{"compound": "Ga3PAsSb", "space_group": "P3m1", "method": "GGA-PBEsol", "cell volume per atom [Å3/atom]": 23.7}
{"compound": "TaAlSi", "space_group": "P3112", "method": "HSE", "computed bandgap [eV]": 0.00}
{"compound": "MgCo2", "space_group": "Fd-3m", "system": "spins up-up-down-down", "method": "GGA-PBEsol", "remark": "doubtful", "N(E) within ~0.2 eV of E_F [states/eV per atom]": 1.722, "energy referenced to the solution from a parallel initial spin alignment [meV per Co atom]": 71.50}
{"compound": "Ta8Nb2MnMo", "space_group": "I4/mmm", "method": "SevenNet-0 (machine-learned potential)", "remark": "without LO-TO splitting", "ω_max(Γ) [cm^-1]": 152}